First-principles data

compound, symmetry, case, functional, remark, result
Pd3TeSe5, R3, -, DFT-PBEsol, -, volume 20.0 Å³/atom
W3MoGe2Si6, Pm, +3% [010] uniaxial strain, DFT (r2SCAN), -, volume 14.1 Å³/atom
La2FeIr4Ge3, P-4m2, -, DFT (r2SCAN), not the ground state, formation energy -0.77 eV/atom
K2ZrTiO6, Cm, +0.8% [100] uniaxial strain, r2SCAN+rVV10, doubtful, hole mass (harmonic mean over directions) 4.661 m_e